DFT results

K2PbSnAs2 (P3m1), (11-20) surface, 6.3 Å film by r2SCAN meta-GGA → E_vac − E_CBM 2.8 eV
Na4TlI5 (sodium thallium iodide) (Immm), (010) slab, 6.6 Å film by DFT (PBEsol) → E_vac − E_CBM 2.1 eV
Cu2TiTe3 (copper titanium telluride) (P2_1/m), freestanding sheet, 1 layer by HSE06+D3(BJ) (remark: doubtful) → E_vac − E_CBM 4.3 eV
Cs2PaF7 (cesium protactinium fluoride) (C2/c), (001) slab, 7.0 Å film by DFT (PBEsol) → E_vac − E_CBM 3.2 eV
CaCuO2 (calcium copper oxide) (Cmcm), (001) slab, 7.7 Å film by HSE12s (remark: doubtful: this k-mesh is coarse for a metal) → E_vac − E_CBM 3.7 eV
Bi2S2Se (Immm), (010) slab, 8.3 Å film by TM → E_vac − E_CBM 4.5 eV
LaCrSe3 (lanthanum chromium selenide) (Pnma), (010) slab, 5.9 Å film by HSE06 hybrid DFT → E_vac − E_CBM 4.7 eV
ordered Sc0.5In0.25Al0.25N (P4mm), (110) slab, 6.7 Å film by DFT (PBEsol) → E_vac − E_CBM 2.9 eV
CdSe (cadmium selenide), thin film exposing the (10-10) face, about 11 Å thick, with Te for the outermost Se by DFT (PBEsol) → E_vac − E_CBM 4.4 eV
Pb4SnSTe4 (Cm), (010) surface, 4.6 Å film by DFT-LDA → E_vac − E_CBM 3.9 eV
NiV2O6 (nickel vanadium oxide) (Amm2), (010) slab, 10.7 Å film by HSE06 hybrid DFT → E_vac − E_CBM 5.9 eV
In2CuAsTe2 (I-4m2), (100) slab, 8.7 Å film by DFT (PBEsol) → E_vac − E_CBM 4.1 eV
LaCrF6 (Fm-3m), (001) surface, 4.2 Å film by r2SCAN meta-GGA → E_vac − E_CBM 3.7 eV
ordered NaBr0.2I0.8 (I4/mmm), (110) slab, 12.7 Å film by optPBE-vdW → E_vac − E_CBM 2.5 eV
RbCaSb, (100) film, about 11 Å thick by HSEsol → E_vac − E_CBM 2.0 eV
Ba2FeBiO6 (Fm-3m), (110) surface, 8.7 Å film by r2SCAN meta-GGA (remark: not the ground state) → E_vac − E_CBM 4.1 eV